- orthorhombic Sc3AsS2 (No. 71): HSE06 density of states within about 0.4 eV of the Fermi level 0.365 states/eV per atom
- hexagonal Hf2S (No. 194): optB88-vdW density of states within about 0.4 eV of the Fermi level 0.488 states/eV per atom